Simulation summary

1. Hf2Zr2N3 (space group C2/m), (31-1) surface: GGA-PBEsol work function 2.92 eV